First-principles data

PBEsol run on cooperite (platinous sulfide), 10 GPa finished: change in volume = -6.167 %
PBEsol run on Y4Sb3P (Pm-3m) finished: formation energy = -1.24 eV per atom